When AuF₃ (space group P6₁22, hexagonal) is calculated with HSE06, the computed energy band gap is 3.54 eV.
When MgFe₄(PO₄)₄ (space group Pm, monoclinic) is calculated with HSE06, the computed energy band gap is 1.18 eV.
We ran r2SCAN on GdAuO₃ (space group Pbcm, orthorhombic) and found that its computed energy band gap is 2.40 eV.
When Li₂CuIBr₂ (space group Cmc2₁, orthorhombic) is calculated with HSE06, the computed energy band gap is 4.10 eV.
We ran HSE06 on HfSe (space group Pnma, orthorhombic) and found that its computed energy band gap is 0.00 eV.
We ran HSE06 on C15H11NO3 (space group P-1) and found that its computed energy band gap is 3.60 eV.
When C₁₆H₁₆BrNO (space group P2₁, monoclinic) is calculated with HSE06, the computed energy band gap is 4.38 eV.
When Fe₆AlSi₅ (space group Immm, orthorhombic) is calculated with r2SCAN, the computed energy band gap is 0.00 eV.
We ran HSE06 on K₃Pb₂PaS₆ (space group C2/m, monoclinic) and found that its computed energy band gap is 2.68 eV.
We ran r2SCAN on La3Ge3Si2 (space group Cmcm) and found that its computed energy band gap is 0.00 eV.
When YMg₃Cu (space group Cmmm, orthorhombic) is calculated with r2SCAN, the computed energy band gap is 0.00 eV.
When KLiTeI₆ (space group P312, trigonal) is calculated with r2SCAN+rVV10, the computed energy band gap is 2.05 eV.
When LaGdO₂ (space group R-3m, rhombohedral) is calculated with HSE06, the computed energy band gap is 0.00 eV.
When LiCr(CO₃)(SO₄) (space group P2₁, monoclinic) is calculated with r2SCAN+U, the computed energy band gap is 3.26 eV.
When CsMnICl2 (space group R-3m) is calculated with HSE06, the computed energy band gap is 4.06 eV.
We ran HSE06 on Tl₂SnIBrCl₂ (space group I4mm, tetragonal) and found that its computed energy band gap is 1.84 eV.
When Sr3(PO4)2 (space group P21/c) is calculated with HSE06, the computed energy band gap is 6.10 eV.
We ran HSE06 on Li₂PbHfF₈ (space group I-4, tetragonal) and found that its computed energy band gap is 7.31 eV.
We ran HSE06 on YMgNpO₆ (space group P-31c, trigonal) and found that its computed energy band gap is 2.94 eV.
We ran r2SCAN+rVV10 on Sr₂AuSb₂ (space group C2/m, monoclinic) and found that its computed energy band gap is 0.00 eV.
We ran r2SCAN on Ca₂Pd₆B (space group P4/mmm, tetragonal) and found that its computed energy band gap is 0.00 eV.
We ran HSE06 on Pb₂ZnCoO₆ (space group R3, rhombohedral) and found that its computed energy band gap is 0.33 eV.
When BaCaMnF₇ (space group P2₁/c, monoclinic) is calculated with HSE06, the computed energy band gap is 3.91 eV.
When Cu₆Si (space group R-3m, rhombohedral) is calculated with r2SCAN, the computed energy band gap is 0.00 eV.